Computed values

We ran vdW-DF3-opt2 on a trigonal Pb3Se2Te(11-20) slab (P-3m1, #164) (film 8.8 angstroms in thickness) and found that its electron affinity χ is 3.93 eV.
When a tetragonal Li2RaGeSe4(100) slab (I-42m, #121) (film 7.0 angstroms in thickness) is calculated with hybrid DFT (HSE06), the electron affinity χ is 3.29 eV.
We ran hybrid DFT (HSE06) on a monoclinic Ni2PtF8(110) slab (C2/m, #12) (film 10.8 angstroms in thickness) (remark: not the ground state) and found that its electron affinity χ is 4.04 eV.
When a monoclinic YSc2N3(100) slab (P21/m, #11) (film 11.3 angstroms in thickness) is calculated with DFT (PBEsol), the electron affinity χ is 2.75 eV.
When the (11-20) surface of Cs2KI3 (P-3m1) (5.2 Å film) is calculated with hybrid DFT (HSE06), the electron affinity χ is 1.41 eV.
We ran hybrid DFT (HSE06) on a monoclinic Cs2PbSbH(010) slab (P21/m, #11) (film 9.3 angstroms in thickness) and found that its electron affinity χ is 2.37 eV.
When a nanosheet of orthorhombic CuAsSe2 (Pnma, #62) (layer count 2) is calculated with TASK, the electron affinity χ is 4.22 eV.
We ran BEEF-vdW on a trigonal RaAs2O6(10-11) slab (P-31m, #162) (film 10.4 angstroms in thickness) and found that its electron affinity χ is 3.75 eV.
We ran SOGGA on a rhombohedral Pb4SnSeTe4(11-20) slab (R-3m, #166) (film 9.0 angstroms in thickness) and found that its electron affinity χ is 3.81 eV.
When the (010) surface of CsBF4 (Pnma) (8.7 Å film) is calculated with vdW-DF3-opt1, the electron affinity χ is 1.58 eV.
We ran rMS-RPBEl on a monoclinic BiTeS(010) slab (C2/m, #12) (film 4.3 angstroms in thickness) and found that its electron affinity χ is 4.02 eV.
We ran DFT (r2SCAN) on the (100) surface of TeSe (P212121) (9.5 Å film) and found that its electron affinity χ is 4.62 eV.
We ran DFT (LDA) on an orthorhombic CaY2Se4(110) slab (Imma, #74) (film 8.7 angstroms in thickness) and found that its electron affinity χ is 3.91 eV.
When an orthorhombic Ba3SiI2(010) slab (Fddd, #70) (film 3.5 angstroms in thickness) is calculated with hybrid DFT (HSE06), the electron affinity χ is 1.89 eV.
We ran HISS+SOC on a monoclinic RbTlO(010) slab (C2/m, #12) (film 11.0 angstroms in thickness) and found that its electron affinity χ is 1.52 eV.
We ran rVV10 on a cubic NaSrAs(110) slab (F-43m, #216) (film 12.6 angstroms in thickness) and found that its electron affinity χ is 3.13 eV.
We ran DFT (PBEsol) on the (110) surface of Sr3Al2Ge4 (C2/m) (3.9 Å film) and found that its electron affinity χ is 2.83 eV.
When a sheet of Hf3S2Se2Te2 (C2) (2 layers) is calculated with r2SCAN+D3(BJ), the electron affinity χ is 4.94 eV.
When a rhombohedral AgAlSe2(11-20) slab (R-3m, #166) (film 3.7 angstroms in thickness) is calculated with hybrid DFT (HSE06), the electron affinity χ is 3.37 eV.
We ran rev-vdW-DF2 on the (11-20) surface of Na2Li2SrP2 (R-3m) (8.8 Å film) and found that its electron affinity χ is 2.88 eV.
When Br_At (2-fold site) in a sheet of LaAt3 (1/24 substitution) is calculated with DFT (PBEsol), the electron affinity χ is 3.65 eV.
When a tetragonal Ag2CdSiS4(100) slab (I-42m, #121) (film 13.8 angstroms in thickness) is calculated with DFT (LDA), the electron affinity χ is 5.43 eV.
As measured, CuI (F-43m) has an electron affinity of 3 eV. When a nanosheet of trigonal CuI (P-3m1, #164) (1L) is calculated with HSE06+D3, the electron affinity χ is 2.27 eV.
When the (001) surface of scheelite-type CaMoO4 (I41/a) (11.3 Å film) is calculated with DFT (PBEsol), the electron affinity χ is 4.12 eV.